Computed values

[HSE06+D3(BJ)//r2SCAN+rVV10] a 6-atom Rh cluster on a free monolayer of MoS2, with one top S in 16 missing, unreacted with the surface (remark: the same calculation in r2SCAN+rVV10 missed its lab check; rests on an intact structure that is metastable against reacting with the surface; the program warned about an electronic state): energy of the heaped or upright form less the flat-lying form = -0.50 eV
[GGA-PBEsol] 3-atom Cu nanocluster on OH- and H-functionalized Si(100)-(2×1) (one of each per dimer, all OH along one edge of the row), unreacted with the surface (remark: the same calculation in r2SCAN+rVV10 missed its lab check; an atom lies within the surface; rests on an intact structure that is metastable against reacting with the surface; the flat form isn't level): energy of the heaped or upright form less the flat-lying form = 0.25 eV
[r2SCAN+rVV10] α-Al₂O₃(0001)-supported Sb_3 cluster (bare support), unreacted with the surface (remark: this method missed its lab check; the flat form isn't level): energy of the heaped or upright form less the flat-lying form = 1.44 eV
[r2SCAN+rVV10] Pd_6/TiN(111)-Ti (clean surface, Ti-terminated), unreacted with the surface (remark: this method missed its lab check; a larger cell may hold a lower, longer shape; the slab's magnetism may be an artefact): energy of the heaped or upright form less the flat-lying form = 2.74 eV
[GGA-PBEsol] Mo_3/SiO₂(101) (α-cristobalite, 4.9 Si-CH₃ nm⁻²), unreacted with the surface (remark: the same calculation in r2SCAN+rVV10 missed its lab check; rests on an intact structure that is metastable against reacting with the surface): energy of the heaped or upright form less the flat-lying form = -0.16 eV
[RPBE] a 4-atom Bi cluster on Cu(111), unreacted with the surface (remark: the same calculation in r2SCAN+rVV10 missed its lab check; a larger cell may hold a lower, longer shape): energy of the heaped or upright form less the flat-lying form = 1.60 eV
[RPBE] Mo4 cluster on Ru(0001), unreacted with the surface (remark: the same calculation in r2SCAN+rVV10 missed its lab check): energy of the heaped or upright form less the flat-lying form = 0.83 eV
[GGA-PBEsol] Au_4 on clean distorted-cubic TaN(100), unreacted with the surface (remark: the same calculation in r2SCAN+rVV10 missed its lab check; the thin slab's layers came apart, and that gain counts as binding; a larger cell may hold a lower, longer shape; a soft, vacancy-free slab, unlike the real crystal): energy of the heaped or upright form less the flat-lying form = 0.53 eV